DFT results

Q: What does PET-MAD-S 1.6 (machine-learned potential) give for Ba3SrHf4O12 in Amm2 ((001) biaxial strain, ε = +1.2%)?
A: The E(ε) − E(0) is 3.956 meV atom⁻¹ and the mean in-plane stress (negative in compression) is 3.667 GPa.

Task: estimate the r2SCAN+D3(BJ) result for HfIn2 in P4/mmm.
Answer: cell volume per atom 23 Å³/atom

Q: What does r²SCAN give for BaCdF4 in Cmc21 (with the lattice vectors of BaMgF4)?
A: The mean nearest-neighbour (NN) spacing is 2.200 angstrom and the ⟨dNN⟩ (Cd site, 6-fold coordination) is 2.157 angstrom.

Task: estimate the optB88-vdW result for Ga2SeTe2 in R-3m.
Answer: cell volume per atom 26 Å³/atom

Q: What does WC give for LaIrZn in P-6m2?
A: The enthalpy of formation is -0.5 eV per atom.

Task: estimate the GGA-PBEsol result for Hf2V3Co in R-3m (-2% uniaxial strain along [11-20]).
Answer: cell volume per atom 15 Å³/atom

Q: What does HSE give for InGa3P2Sb2 in P-4m2 ((001) biaxial strain, ε = -1%)?
A: The theoretical band gap is 0.8 eV.

Q: What does GGA-PBEsol give for Zn4SiGeO8 in F-43m?
A: The cell volume per atom is 10 Å³/atom.

Q: What does r2SCAN+rVV10 give for Hf2SnS6 in P-3m1?
A: The lowest ω_opt(Γ) (< 0 if imaginary) is 19.76 cm⁻¹.

Task: estimate the GGA-PBEsol result for Tl2CdPbBr6 in R3.
Answer: me* 0.41 m0

Q: What does SevenNet-l3i5 (machine-learned potential) give for Nb2Mn3Si in R-3m?
A: The cell volume per atom is 13 Å³/atom.

Task: estimate the rVV10 result for FeAs2O in Pmc21 (uniaxial strain ε = -3.6% along [100]).
Answer: cell volume per atom 19 Å³/atom